Calculated properties

At the PBEsol on HSE06 geometries level, Ru_Hf in m-HfO2 (charge -3, spin 1/2, about C1 symmetry, nucleus: O with 3 Hf at 2.04 to 2.20 Å and 1 Ru at 2.06 Å, 2.06 Å from the atom with the most spin) (remark: this charge is never the stable one) shows an isotropic ¹⁷O hyperfine coupling a of 0.86 MHz, an axial ¹⁷O hyperfine coupling b (A∥ = a + 2b) of -0.80 MHz, a quadrupole coupling eQVzz/h of ¹⁷O of -1.76 MHz and a net spin on the atom (in its Voronoi cell) of 0.007 electrons.